Simulation summary

crystal, symmetry, case, theory, remark, result
calcite-type FeBO3, R-3c, "temperature: 300, grain: 20", Boltzmann equation in r2SCAN+U, -, "mean fractional linewidth ⟨Γ/ω⟩ at T = 300 K from the r2SCAN+U phonon Boltzmann equation 1.02 %; relative contribution of phonon coherences to the lattice thermal conductivity at 300 K (BTE, r2SCAN+U) 1.86 %"
rhombohedral MgHfN2, "R-3m, rhombohedral", -, r²SCAN, -, net spin moment 0.00 Bohr magnetons per atom
tetragonal Sc4MgHfOs4, "P4/m, tetragonal", -, r²SCAN, -, formation energy per atom -0.23 eV/atom
monoclinic BeAl2HfN4, "Pc, monoclinic", -, r²SCAN, without LO-TO splitting, highest Γ-point phonon frequency 829 cm^-1
rhombohedral KCu3Re6Te3S8, "R3c, rhombohedral", -, r²SCAN, -, V/N 22.4 Å^3/atom
Hf2TaCo20B6, Fm-3m, -, r²SCAN, -, bulk modulus B_0 226 GPa
trigonal BeSeO4, "P3_121, trigonal", -, HSE, -, calculated direct gap E_g^dir 6.40 eV; calculated E_g (with SOC) 6.27 eV
ScZr3Be2B6, P6/mmm, -, r²SCAN, -, shear modulus μ 192 GPa; Young's modulus 433 GPa
Sc2WC3, P3112, -, r²SCAN, -, formation energy per atom -0.54 eV/atom
triclinic BaPbLa2Ga2O8, "P-1, triclinic", -, r²SCAN, -, shear modulus μ 44 GPa; Young's modulus 114 GPa
monoclinic PrNdW2N6(011) slab, "P2_1/m, monoclinic", -, r²SCAN, 4f levels left out, E_vac − E_VBM 5.62 eV
monoclinic Li4VO4F, "Cc, monoclinic", -, r²SCAN, -, "r2SCAN phonon thermal conductivity in the a direction at 300 K from Boltzmann transport theory 6.61 W m⁻¹ K⁻¹; lattice thermal conductivity along the b axis at 300 K (BTE, r2SCAN) 6.70 W m⁻¹ K⁻¹; c-axis lattice thermal conductivity at 300 K from the Boltzmann transport equation with r2SCAN 5.22 W m⁻¹ K⁻¹; phonon MFP at 50% of cumulative κ_L at 300 K from the Boltzmann transport equation with r2SCAN 38.3 nm; κ_L (avg., isotopically pure, 300 K, r2SCAN-BTE) 6.20 W m⁻¹ K⁻¹; Γ_4ph/Γ_total of heat-carrying phonons at 300 K (r2SCAN, BTE) 8.0 %"